Calculated properties

an optimally tuned hybrid (PBE-based) run on barium scandium telluride (BaSc2Te4) in Pnma finished: tuned share of exact exchange at short range = 38.3 %, spread of the Wannier function that it's tuned on = 3.46 Å²
an optimally tuned hybrid (PBE-based) run on Be2Ge3As2Te in P-4m2 finished: tuned share of exact exchange at short range = 28.7 %, spread of the Wannier function that it's tuned on = 1.84 Å²
an optimally tuned hybrid (PBE-based) run on anti-Ruddlesden-Popper Ba4Sb2O in I4/mmm finished: tuned share of exact exchange at short range = 30.2 %, spread of the Wannier function that it's tuned on = 4.83 Å²
an optimally tuned hybrid (PBE-based) run on Mg2Sn2AsP3 in C2 finished: tuned share of exact exchange at short range = 23.5 %, spread of the Wannier function that it's tuned on = 2.91 Å²
an optimally tuned hybrid (PBE-based) run on barium beryllium oxide (Ba3BeO4) in R-3c finished: tuned share of exact exchange at short range = 23.4 %, spread of the Wannier function that it's tuned on = 1.79 Å²
an optimally tuned hybrid (PBE-based) run on LiSr3AlSb2Se2 in R3m finished: tuned share of exact exchange at short range = 32.1 %, spread of the Wannier function that it's tuned on = 3.89 Å²
an optimally tuned hybrid (PBE-based) run on LN-type ZnSnO3 finished: tuned share of exact exchange at short range = 24.4 %, spread of the Wannier function that it's tuned on = 0.97 Å²
an optimally tuned hybrid (PBE-based) run on TiGe7Si8S32 in P-4 finished: tuned share of exact exchange at short range = 28.5 %, spread of the Wannier function that it's tuned on = 2.12 Å²
an optimally tuned hybrid (PBE-based) run on Si2SeS3 in P42/nmc finished: tuned share of exact exchange at short range = 35.5 %, spread of the Wannier function that it's tuned on = 2.30 Å²
an optimally tuned hybrid (PBE-based) run on Ge2SeS3 in P42/nmc finished: tuned share of exact exchange at short range = 31.2 %, spread of the Wannier function that it's tuned on = 2.28 Å²
an optimally tuned hybrid (PBE-based) run on cubic BaZrO3 in Pm-3m finished: tuned share of exact exchange at short range = 24.8 %, spread of the Wannier function that it's tuned on = 1.78 Å²
an optimally tuned hybrid (PBE-based) run on LiTlCuInS4 in I-4 finished: tuned share of exact exchange at short range = 25.0 %, spread of the Wannier function that it's tuned on = 0.93 Å²
an optimally tuned hybrid (PBE-based) run on MgBe3Po2Te2 in Pmm2 finished: tuned share of exact exchange at short range = 42.0 %, spread of the Wannier function that it's tuned on = 3.11 Å²
an optimally tuned hybrid (PBE-based) run on SrCaSi in Pnma finished: tuned share of exact exchange at short range = 14.9 %, spread of the Wannier function that it's tuned on = 5.11 Å²
an optimally tuned hybrid (PBE-based) run on Ti3GeO8 in P-4m2 finished: tuned share of exact exchange at short range = 24.1 %, spread of the Wannier function that it's tuned on = 0.95 Å²
an optimally tuned hybrid (PBE-based) run on Ir2Si3S3 in R-3 finished: tuned share of exact exchange at short range = 14.4 %, spread of the Wannier function that it's tuned on = 1.81 Å²
an optimally tuned hybrid (PBE-based) run on strontium gold tin sulfide (SrAu2SnS4) in C2221 finished: tuned share of exact exchange at short range = 27.4 %, spread of the Wannier function that it's tuned on = 2.25 Å²
an optimally tuned hybrid (PBE-based) run on Li2Mg3ZrO6 in C2/m finished: tuned share of exact exchange at short range = 30.5 %, spread of the Wannier function that it's tuned on = 0.97 Å²
an optimally tuned hybrid (PBE-based) run on Cs6RbSiAs7S15 in P1 finished: tuned share of exact exchange at short range = 31.1 %, spread of the Wannier function that it's tuned on = 2.25 Å²
an optimally tuned hybrid (PBE-based) run on sodium lutetium copper selenide (NaLu2CuSe4) in P2/m finished: tuned share of exact exchange at short range = 34.3 %, spread of the Wannier function that it's tuned on = 2.49 Å²
an optimally tuned hybrid (PBE-based) run on palladium gallium fluoride (PdGaF7) in P-1 finished: tuned share of exact exchange at short range = 42.3 %, spread of the Wannier function that it's tuned on = 0.58 Å²
an optimally tuned hybrid (PBE-based) run on Cd2Al2O5 in Cc finished: tuned share of exact exchange at short range = 26.5 %, spread of the Wannier function that it's tuned on = 1.03 Å²
an optimally tuned hybrid (PBE-based) run on potassium zinc hydride (K3ZnH5) in I4/mcm finished: tuned share of exact exchange at short range = 47.9 %, spread of the Wannier function that it's tuned on = 1.72 Å²
an optimally tuned hybrid (PBE-based) run on SrLa2Cu2ZnTe3Se3 in Cm finished: tuned share of exact exchange at short range = 34.2 %, spread of the Wannier function that it's tuned on = 3.09 Å²
an optimally tuned hybrid (PBE-based) run on La2AgPO2 in P63/mmc finished: tuned share of exact exchange at short range = 22.0 %, spread of the Wannier function that it's tuned on = 3.79 Å²
an optimally tuned hybrid (PBE-based) run on Zn2OSe in I-42d finished: tuned share of exact exchange at short range = 34.3 %, spread of the Wannier function that it's tuned on = 2.26 Å²
an optimally tuned hybrid (PBE-based) run on cesium bismuth selenide (Cs3BiSe3) in P213 finished: tuned share of exact exchange at short range = 33.2 %, spread of the Wannier function that it's tuned on = 4.39 Å²
an optimally tuned hybrid (PBE-based) run on cubic PbZrO3 in Pm-3m finished: tuned share of exact exchange at short range = 19.6 %, spread of the Wannier function that it's tuned on = 2.09 Å²
an optimally tuned hybrid (PBE-based) run on gamma-CuI finished: tuned share of exact exchange at short range = 28.5 %, spread of the Wannier function that it's tuned on = 2.85 Å²
an optimally tuned hybrid (PBE-based) run on Y11Al23Ge2N36 in P1 finished: tuned share of exact exchange at short range = 23.7 %, spread of the Wannier function that it's tuned on = 9.56 Å²
an optimally tuned hybrid (PBE-based) run on β-Ga2O3 in C2/m finished: tuned share of exact exchange at short range = 27.5 %, spread of the Wannier function that it's tuned on = 1.05 Å²
an optimally tuned hybrid (PBE-based) run on Li4GaAl3O8 in P1 finished: tuned share of exact exchange at short range = 33.5 %, spread of the Wannier function that it's tuned on = 0.90 Å²